crystal & symmetry & method & ratio of the second-greatest to the greatest of the three principal plasma energies \\
\hline
Li12Zn3Al3Sn2 & R3m & r2SCAN meta-GGA & 1 \\